First-principles data

hexagonal AlHf₂N (P6₃/mmc, hexagonal), in the unit cell of Ti₂AlN
functional: r²SCAN
average DOS within approximately ±0.2 eV of the Fermi level: 0.314 states/eV per atom

BaCa2Zn2 (Cmmm)
functional: SOGGA
average DOS within approximately ±0.2 eV of the Fermi level: 0.963 states/eV per atom

Mg3Zn2S3Se2 (R3m)
functional: PET-OMat-S (machine-learned potential)
lowest Γ-point phonon frequency excluding acoustic modes (imaginary reported as negative): 33.31 1/cm

rhombohedral YAg₂CsCl₆ (R-3, rhombohedral)
functional: PBEsol
mean atomic volume: 31.9 Å^3/atom